{"compound": "monoclinic Tl3Ce2PuS6", "space_group": "C2/m, #12", "method": "r²SCAN+rVV10 shifted to the HSE06 gap", "refractive index (589 nm, nearly ⊥ ab plane)": 2.40, "real part of the refractive index at 589 nm with the electric field 5° off the a axis": 2.44, "nb(589 nm)": 2.47}
{"compound": "tetragonal Ba2YFe3O8", "space_group": "P4/mmm, #123", "method": "r²SCAN+U", "electron effective mass for density of states calculations [m_e]": 2.8, "conduction-band effective DOS at room temperature [cm⁻³]": 1.2e+20, "energy of the next same-spin conduction band above the lowest conduction band [eV]": 0.20, "effective mass of a hole (m*h) [m_e]": 0.70, "hole DOS effective mass [m_e]": 2.2, "valence band effective density of states Nv at room temperature [cm⁻³]": 8.5e+19}